Computed values

Compound	System	Theory	Shortest bond length N-Ga [Å]	Longest bond length N-Ga [Å]	Bond length N-Hf (to the adsorbate) [Å]
clean (101̄0)-oriented GaN surface	surface N atom (bonded to 3 Ga, and to Hf of the adsorbate; 0.1 Å below the adsorbate-free surface's top heavy atom; one of 2 alike) beside intact adsorbed HfCl4, coverage 1.01 per nm²	r2SCAN+rVV10	1.94	1.98	2.10